protonolysis reaction SiHFI₂(g) + HF(g) → SiF₂I₂(g) + H₂(g); PW6B95-D3(BJ)//ωB97X-D3(BJ); reaction enthalpy at 298 K -128.5 kJ/mol
gas-phase reaction Al(N(CH₃)₂)3 + Si₂H₆ → AlH(N(CH₃)₂)2 + CH₃N(CH₃)SiH₂SiH₃; PBE0-D3(BJ)//ωB97X-D3(BJ) (remark: not checked against measurements); reaction enthalpy at 298 K 34.3 kJ/mol
protonolysis reaction In(CH₃)₃(g) + CH₃CH₂OH(g) → In(CH₃CH₂O)(CH₃)₂(g) + CH₄(g); PW6B95-D3(BJ)//ωB97X-D3(BJ); reaction enthalpy at 298 K -75.0 kJ/mol
protonolysis reaction AlH(CH₃)₂(g) + HBr(g) → Al(CH₃)₂Br(g) + H₂(g); r2SCAN-D4//ωB97X-D3(BJ); reaction enthalpy at 298 K -166.2 kJ/mol
the gas-phase ligand exchange InH(CH3)2 + SiH4 → InH2(CH3) + SiH3CH3; PBE0-D3(BJ)//ωB97X-D3(BJ) (remark: not checked against measurements); reaction enthalpy at 298 K -22.0 kJ/mol
the gas-phase ligand exchange In(CH3)3 + Si(CH3)3(N(CH3)2) → In(N(CH3)2)(CH3)2 + Si(CH3)4; CCSD(T)//ωB97X-D3(BJ) (remark: not checked against measurements); reaction enthalpy at 298 K 6.2 kJ/mol
the gas-phase protolysis SiH2Cl2 + CH3CH2OH → SiH2ClOCH2CH3 + HCl; PW6B95-D3(BJ)//ωB97X-D3(BJ); reaction enthalpy at 298 K -14.7 kJ/mol
gas-phase ligand-exchange reaction MoOCl₃ + SiH₂Cl₂ → MoH(O)Cl₂ + SiHCl₃; CCSD(T)//ωB97X-D3(BJ) (remark: not checked against measurements); reaction enthalpy at 298 K -8.0 kJ/mol
gas-phase abstraction ScCp2Cl + GeH3 → ScCp2 + GeH3Cl; r2SCAN-D4//ωB97X-D3(BJ) (remark: the same calculation in ωB97M-V missed its lab check on transition metals' reaction enthalpies); reaction enthalpy at 298 K 87.2 kJ/mol
gas-phase protolysis Mo((CH3)3CN)2(N(CH3)2)2 + CH3CH(CH3)OH → Mo(CH3CH(CH3)O)((CH3)3CN)2(N(CH3)2) + HN(CH3)2; PBE0-D3(BJ)//ωB97X-D3(BJ) (remark: the same calculation in ωB97M-V missed its lab check on transition metals' reaction enthalpies); reaction enthalpy at 298 K -30.7 kJ/mol
gas-phase reaction CH3CH2NCH2 → CH2NCH2 + CH3; CCSD(T)//PBE0-D3(BJ) (remark: not checked against measurements); reaction enthalpy at 298 K 323.5 kJ/mol
protonolysis reaction TiFI₃(g) + HF(g) → TiF₂I₂(g) + HI(g); r2SCAN-D4//ωB97X-D3(BJ) (remark: the same calculation in ωB97M-V missed its lab check on transition metals' reaction enthalpies); reaction enthalpy at 298 K -38.8 kJ/mol
gas-phase reaction CuI + HN(CH₃)₂ → Cu(N(CH₃)₂) + HI; r2SCAN-D4//ωB97X-D3(BJ) (remark: the same calculation in ωB97M-V missed its lab check on transition metals' reaction enthalpies); reaction enthalpy at 298 K 170.0 kJ/mol
gas-phase ligand exchange AlF3 + Al(N(CH3)2)3 → Al(N(CH3)2)F2 + Al(N(CH3)2)2F; PW6B95-D3(BJ)//ωB97X-D3(BJ) (remark: not checked against measurements); reaction enthalpy at 298 K -25.5 kJ/mol
protonolysis reaction Ga(CH₃)₂I(g) + HI(g) → Ga(CH₃)I₂(g) + CH₄(g); PBE0-D3(BJ)//ωB97X-D3(BJ); reaction enthalpy at 298 K -139.0 kJ/mol
gas-phase ligand-exchange reaction IrH₃F₃ + SiH₄ → IrH₄F₂ + SiH₃F; r2SCAN-D4//ωB97X-D3(BJ) (remark: not checked against measurements; a species has a lower, rearranged form; strong spin-orbit coupling is left out; a species is a high-lying quartet, not what would really form); reaction enthalpy at 298 K -113.2 kJ/mol